[band alignment (HSE06, as a correction to r2SCAN+rVV10)] AlSiCN(112̄0) slab in P3m1, No. 156, against: TiO2: electron barrier height Φ_e from rutile-phase TiO₂ at the lowest-energy face calculated with HSE06 = 2.19 eV, VBO relative to rutile TiO₂ (HSE06, positive for a VBM below that of the rutile) = -3.60 eV, lowest energy barrier for charge injection from rutile-phase TiO₂ with the HSE06 hybrid functional = -3.60 eV
[band alignment (HSE06, as a correction to r2SCAN+rVV10)] aluminum monotelluride(0001) slab in P6₃/mmc, No. 194, against: TiO2: electron barrier height Φ_e from rutile-phase TiO₂ at the lowest-energy face calculated with HSE06 = 1.22 eV, VBO relative to rutile TiO₂ (HSE06, positive for a VBM below that of the rutile) = -3.48 eV, lowest energy barrier for charge injection from rutile-phase TiO₂ with the HSE06 hybrid functional = -3.48 eV
[band alignment (HSE06, as a correction to r2SCAN+rVV10)] molybdenum ditelluride(0001) slab in P6₃/mmc, No. 194, against: TiO2: electron barrier height Φ_e from rutile-phase TiO₂ at the lowest-energy face calculated with HSE06 = 0.99 eV, VBO relative to rutile TiO₂ (HSE06, positive for a VBM below that of the rutile) = -3.50 eV, lowest energy barrier for charge injection from rutile-phase TiO₂ with the HSE06 hybrid functional = -3.50 eV
[band alignment (HSE06, as a correction to r2SCAN+rVV10)] rubidium hexaiodoplatinate(111) slab in Fm3̄m, No. 225, against: TiO2 (remark: about 0.6 eV less on a face of like energy): electron barrier height Φ_e from rutile-phase TiO₂ at the lowest-energy face calculated with HSE06 = -0.02 eV